Calculated properties

interstitial B in the subsurface region of the Ni-terminated δ-Ni₂Si (100) surface, axes b < a < c, 1.9 B atoms/nm², most stable site up to 2.15 Å deep / BEEF-vdW on rescaled rev-vdW-DF2 geometries (remark: the same calculation in rev-vdW-DF2 missed its lab check on pure metals) / energy relative to the B adatom -0.58 eV